Simulation summary

[RPBE ΔSCF on r2SCAN+rVV10 geometries] O-precovered Ru(0001) (0.25 ML, hcp sites, 2×2), Cl atom (bonded to 3 Ru of the surface) of the adsorbed product of the step MoO2Cl2 → MoO2Cl* + Cl*, adsorbed at a surface density of 0.99 × 10¹⁴ per cm² (remark: not checked against measurements; the product may have lower forms): Cl 2p3/2 core-level shift (CLS) from Cl bound to Mo in gas-phase MoO2Cl2 after conversion to the vacuum scale by adding the adsorbate-free surface's work function = -2.77 eV
[HSE06 ΔSCF on r2SCAN+rVV10 geometries] amorphous SiO2 bearing 4.1 silicon-bound CH3 groups per square nanometer, Cl atom (in Cl3Si; bonded to Si; one of 3 alike) of reacted SiCl4 (split into Cl3Si (on O) and Cl (on Si)), adsorbed at a surface density of 0.69 × 10¹⁴ per cm² (remark: not checked against measurements; one small patch, and a learned potential made the glass; other products may be lower): Cl 2p3/2 core-level shift with respect to Si-bound Cl in gaseous SiCl4 = -1.37 eV
[r2SCAN ΔSCF on r2SCAN+rVV10 geometries] Mo(110)-(2×1) with 0.5 ML of O in threefold hollow sites, Cl atom (in Cl2Ti; bonded to Ti) of reacted TiCl4 (split into Cl2Ti (on Mo and O) and 2 × Cl (on Mo)), adsorbed at a surface density of 0.89 × 10¹⁴ per cm² (remark: not checked against measurements; other products may be lower): Cl 2p3/2 core-level shift (CLS) from Cl bound to Ti in gas-phase TiCl4 after conversion to the vacuum scale by adding the adsorbate-free surface's work function = -2.58 eV, Cl 2p3/2 XPS shift due to initial-state effects, relative to Ti-bound Cl in TiCl4 vapor, after adding the work function of the surface without adsorbate = -0.72 eV, Cl 2p3/2 core-level shift minus its initial-state part, both relative to Cl bonded to Ti in gas-phase TiCl4 and with the adsorbate-free surface work function added = -1.86 eV